{"formula": "AlInNa₂Te₄", "sg": "#121", "xc": "HSEsol", "calculated Eg [eV]": 1.66}
{"formula": "Y2GeTe4", "sg": "C2/m", "case": "(100) surface", "xc": "r2SCAN+rVV10", "ionization energy [eV]": 5.27}
{"formula": "V₂Ni₂O₇", "sg": "#14", "xc": "r2SCAN+DMFT at 600 K with no U on the anions, paramagnetic, at long wavelengths", "DMFT refractive index n in the long-wavelength limit": 2.251}
{"formula": "Ga₃Mg₃Li", "sg": "#63", "xc": "DFT-r2SCAN", "mean atomic volume [Å^3/atom]": 19.1}